Simulation summary

We ran r2SCAN+D3(BJ) on TaPtSe4 [No. 10] and found that its ΔH_f is -0.56 eV atom⁻¹. When AgHg2InSe4 [No. 8] is calculated with DFT-PBE, the ΔH_f is -0.31 eV atom⁻¹. We ran DFT-PBE on SnWO5 [No. 51] (remark: doubtful: it includes the strain energy of another functional's geometry) and found that its ΔH_f is -1.67 eV atom⁻¹. When RbTbVO4 [No. 57] is calculated with PBE+U, the ΔH_f is -2.94 eV atom⁻¹.